When Al on Pd's site in amorphous Pd80Si20 (mean over sites) is calculated with r²SCAN (remark: this method missed its lab check; a learned potential made the glass; some hops end in hardly any well; some hops differ from the host atom's; sites were chosen for an easy hop of the host's atom), the activation energy offset from palladium self-diffusion by vacancy hopping (migration energy difference minus vacancy binding energy) is -0.07 eV.